DFT results

Compound & Space group & Theory & Volume per atom [Å³/atom] \\
\hline
B2O2S & P21/m & r2SCAN+rVV10 & 13.9 \\